Computed values

We ran r2SCAN on the (111) surface of Pd5Si2 (C2/c) and found that its adsorption energy of whole H2S in r2SCAN is -0.88 eV.

When the (001) face of yttrium nickel phosphide (YNi4P4) (P4/mmm) is calculated with r2SCAN, the adsorption energy of whole H2S in r2SCAN is -0.12 eV.

When the (20-1) face of Mn-Pd-Cd compound MnPd5Cd4 (P2/m) is calculated with r2SCAN, the adsorption energy of whole H2S in r2SCAN is -0.42 eV.

We ran r2SCAN on the (100) face of Co-Ni-Sn compound CoNiSn3 (Pnnm) and found that its adsorption energy of whole H2S in r2SCAN is -0.16 eV.

When the (011) face of orthorhombic nickel germanide is calculated with r2SCAN, the adsorption energy of whole H2S in r2SCAN is -0.31 eV.

When the (001) face of tantalum palladium telluride (TaPd5Te) (P4/mmm) is calculated with r2SCAN, the adsorption energy of whole H2S in r2SCAN is -0.16 eV.

When the (001) surface of Ta3Pd5Te2 (Amm2) is calculated with r2SCAN, the adsorption energy of whole H2S in r2SCAN is -0.11 eV.

When the (001) face of Mg-Pd-Pt-Hg compound Mg5Pd2Pt4Hg (P4/mmm) is calculated with r2SCAN, the adsorption energy of whole H2S in r2SCAN is -0.29 eV.

We ran r2SCAN on the (001) face of Mn-Pd-Cu-Pb compound Mn3Pd5CuPb (P4/mmm) and found that its adsorption energy of whole H2S in r2SCAN is -0.52 eV.

We ran r2SCAN on the (110) face of Pd-Mn-Sn compound Pd2MnSn (Fm-3m) and found that its adsorption energy of whole H2S in r2SCAN is -0.49 eV.

When the (111) face of CrB-type nickel monoboride is calculated with r2SCAN, the adsorption energy of whole H2S in r2SCAN is -0.48 eV.

We ran r2SCAN on the (101) face of Ba-Mg-Pt compound BaMg9Pt2 (I4_1/amd) and found that its adsorption energy of whole H2S in r2SCAN is -0.35 eV.

When the (100) surface of spinel LiTi2O4 (Fd-3m) is calculated with r2SCAN, the adsorption energy of whole H2S in r2SCAN is -0.55 eV.

When the (001) face of Mg-Pd-Bi compound Mg5Pd6Bi (P4/mmm) is calculated with r2SCAN, the adsorption energy of whole H2S in r2SCAN is -0.18 eV.

When the (111) face of Ni-Be compound NiBe3 (Pm-3m) is calculated with r2SCAN, the adsorption energy of whole H2S in r2SCAN is -0.25 eV.

We ran r2SCAN on the (111) surface of L12 MnPt3 (Pm-3m) and found that its adsorption energy of whole H2S in r2SCAN is -0.40 eV.

When the (11-21) face of Pd6Si2As (P-62m) is calculated with r2SCAN, the adsorption energy of whole H2S in r2SCAN is -0.80 eV.

When the (0001) face of Mn-Pd-Bi compound MnPd6Bi (R-3m) is calculated with r2SCAN, the adsorption energy of whole H2S in r2SCAN is -0.44 eV.

We ran r2SCAN on the (111) face of Mn-Pd compound Mn7Pd9 (I4/mmm) and found that its adsorption energy of whole H2S in r2SCAN is -0.47 eV.

We ran r2SCAN on the (106) face of Mg-Rh-Pt-Sn compound Mg5Rh2Pt4Sn (P4/mmm) and found that its adsorption energy of whole H2S in r2SCAN is -0.76 eV.

We ran r2SCAN on the (100) face of Co-Ni compound Co28Ni (I-43m) and found that its adsorption energy of whole H2S in r2SCAN is -0.82 eV.